Computed values

At the r2SCAN+rVV10 level, a single layer of Ga2S3 adopting an α-In2Se3-type lattice (-1% biaxial strain, uniform polarization reversal at fixed lattice, from fourfold metal below and sixfold above, s = path length over all atoms) (remark: not checked against measurements) shows a change in electrostatic potential from the vacuum below to the vacuum above at s = 0.3 Å along the path of -1.62 V, a change in electrostatic potential from the vacuum below to the vacuum above at s = 0.58 Å along the path of -1.52 V, a change in electrostatic potential from the vacuum below to the vacuum above at s = 0.86 Å along the path of -1.29 V, a change in electrostatic potential from the vacuum below to the vacuum above at s = 1.14 Å along the path of -0.97 V, a change in electrostatic potential from the vacuum below to the vacuum above at s = 1.42 Å along the path of -0.61 V and a change in electrostatic potential from the vacuum below to the vacuum above at s = 1.69 Å along the path of -0.28 V.